Computed values

Crystal  Space group  Method  Remark  Bulk modulus [GPa]
trigonal Ga2BAs3  P3m1  DFT (PBEsol)  -  82
WRu3C4  R3m  DFT (PBEsol)  -  231
orthorhombic HRhTe2  Pmn21  rVV10  -  30
tetragonal CdNaCsS2  I-4m2  hybrid DFT (HSE06)  -  22
tetragonal Rh5Ag2  I4/mmm  PET-MAD-S 1.6 (machine-learned potential)  -  176
monoclinic CdCuI3  C2/m  r²SCAN+D3(BJ)  -  21
rhombohedral In2CdGeO6  R-3  DFT (PBEsol)  -  143
tetragonal InAu2Pt  I-4m2  SevenNet-0 (machine-learned potential)  -  148
trigonal Zn3BeSSe3  P3m1  PET-MAD-S 1.6 (machine-learned potential)  -  67
BaTaRuAs2  I-4m2  DFT (PBEsol)  -  89
trigonal Au2HfSc2  P-3m1  DFT (PBEsol)  -  106
tetragonal ScZnSe2  P4/mmm  DFT (PBEsol)  -  80
cubic FeY3Sb  Pm-3m  DFT (r2SCAN)  -  59
tetragonal In4Sb3Se  I-42m  DFT (PBEsol)  -  39
monoclinic PtBaP2  P2/m  DFT (PBEsol)  -  77
monoclinic ordered Lu2S2Te0.5Se0.5  C2/m  MACE-MPA-0+D3(BJ) (machine-learned potential)  -  48
monoclinic ScYSi2O7  C2  DFT (PBEsol)  -  151
rhombohedral Al2In5As5Sb2  R3m  PET-MAD-S 1.6 (machine-learned potential)  -  54
Ti3Ru4Pt  Pmmm  MACE-MPA-0 (machine-learned potential)  doubtful: the cell is unstable against strain in DFT  242
CsKH2  R3m  DFT (PBEsol)  -  12
orthorhombic InLaSe2  Pmn21  PET-OMat-S (machine-learned potential)  -  46
rhombohedral AuRb2H  R-3m  DFT (PBEsol)  -  11
Hf4RuCo  I422  hybrid DFT (HSE06)  -  145
orthorhombic Ga2PtHf  Cmcm  hybrid DFT (HSE06)  -  160